* diamond cubic silicon, interstitial vanadium adjacent to a substitutional Au dopant, charge -1, spin 3/2, about C3v symmetry, nucleus: Si with 3 Si at 2.34 to 2.35 Å, 1 Au at 2.46 Å and 1 V at 2.72 Å, 2.72 Å from the atom with the most spin, mean of 3 alike: DD-PBE0 on HSE06 geometries (remark: sensitive to the k-mesh; the isotropic part lacks core polarization) A_iso(²⁹Si) 19.8 MHz, b(²⁹Si) (A∥ = a + 2b) 1.95 MHz
* 4H-silicon carbide, Ta on the Si site, 4H polytype, charge -1, spin 1, on the quasi-cubic site of Si, about C3v symmetry, nucleus: Si with 4 C at 1.83 to 1.90 Å, 3.14 Å from the atom with the most spin, mean of 6 alike: r²SCAN on HSE06 geometries (remark: the isotropic part lacks core polarization) A_iso(²⁹Si) -30.7 MHz, b(²⁹Si) (A∥ = a + 2b) -1.21 MHz